DFT results

* Nb4NiAs (P4/mcc, tetragonal), Zr on the Nb site, 1-in-16 replacement: DFT-r2SCAN lattice parameter a 6.247 Å, lattice parameter c 5.066 Å, average distance from the impurity site to the 5 nearest atoms 2.732 Å, relative variation of the volume per atom 1.003 %